First-principles data

At the DD-PBE0 on HSE06 geometries level, indium-site magnesium complexed with indium-site gallium in bixbyite indium(III) oxide (charge 0, spin 1/2, on the In site with 6 O at a mean 2.18 Å and the In site with 6 O at a mean 2.19 Å, about C1 symmetry, nucleus: Mg with 6 O at 2.09 to 2.19 Å, part of the defect, 2.15 Å from the atom with the most spin) (remark: a lower, rearranged state exists; the isotropic part lacks core polarization) shows an isotropic part of the ²⁵Mg hyperfine tensor of 3.58 MHz and an axial component b of the ²⁵Mg hyperfine tensor (A∥ = A_iso + 2b) of -0.23 MHz.